Computed values

With DFT (PBE), we obtain for Ga16Mn6Os7 (space group Fm-3m, cubic) a formation energy from the elements of -0.02 eV per atom.